InAl<sub>3</sub>P<sub>4</sub> (010) (Cm, #8), 9.8 Å thin film
functional: HSE06
surface formation energy: 0.79 J m-2

Mg<sub>5</sub>Zn (R32, #155), neutral magnesium-on-zinc antisite defect, 48-atom simulation cell, Zn-rich chemical potentials
functional: r²SCAN+D3(BJ)
defect formation enthalpy ΔH<sub>f</sub>: 0.01 eV

TiNb2Mo (F-43m), (110) surface, 9.1 Å film
functional: HSE06
calculated band-gap energy: 0.00 eV

HfTiSi (001) (P4/nmm, #129), 14.5 Å thin film
functional: r2SCAN
avg. NN distance r<sub>NN</sub>: 2.686 Å
distance between the top and bottom atomic planes of the slab: 11.97 Å
shortest nearest-neighbor distance: 2.658 Å

Ti<sub>2</sub>PtNi<sub>2</sub> (100) (P4/mbm, #127), 6.7 Å thin film
functional: LDA
E<sub>vac</sub> − E<sub>F</sub>: 3.68 eV

NbWSiC<sub>3</sub> (P3m1, #156)
functional: PBEsol
density of states within about 0.4 eV of the Fermi energy: 0.416 states/eV per atom

V<sub>3</sub>B<sub>2</sub> (P4/mbm, #127), vanadium-site iridium (12-fold site), site fraction 1/18
functional: r²SCAN+SOC
density of states within about 0.4 eV of the Fermi energy: 0.402 states/eV per atom

Ca3Pd2Ag (P4/mmm), (110) surface, 5.0 Å film
functional: HISS
density of states within about 0.2 eV of the Fermi energy: 0.443 states/eV per atom

Pt<sub>2</sub>GeSi (Pmc2<sub>1</sub>, #26)
functional: r2SCAN
length of lattice vector a: 3.649 Å
unit-cell edge length b: 12.10 Å
c-axis lattice parameter: 5.708 Å

W<sub>2</sub>Mo<sub>3</sub>S<sub>2</sub>Se<sub>8</sub>, two-dimensional (2D) nanosheet
functional: PBEsol
length of lattice vector a: 3.244 Å
unit-cell edge length b: 28.05 Å
thickness d from the bottommost to the topmost atom: 3.533 Å

TiFe<sub>3</sub>C (Pm-3m, #221)
functional: vdW-DF-cx
density of states within about 0.4 eV of the Fermi energy: 0.666 states/eV per atom

TiTa<sub>2</sub>V<sub>3</sub>C<sub>3</sub> (P3m1, #156), vanadium-site tungsten (site 1 of 3), site fraction 1/12
functional: HSE06
density of states within about 0.4 eV of the Fermi energy: 0.328 states/eV per atom